Calculated properties

* IrTe₂, slab model of the (100) surface, around 10 angstroms thick, outermost tellurium swapped out for selenium: PBE mean distance to the nearest neighbour 2.579 Å, height between the outermost atoms 8.213 Å, distance from a replaced site to the nearest atom of the rest of the film 2.520 Å
* tetragonal MnCoNi₆ [P4/mmm]: PBEsol formation energy 0.0 eV/atom
* FeB-type YNi (010) [Pnma], film thickness 8.2 Å: PBE work function 3.4 eV
* rhombohedral InBP₂ (112̄0) [R3m], film thickness 3.7 Å: PET-MAD-S 1.6 (machine-learned potential) surface energy 0.2 J/m2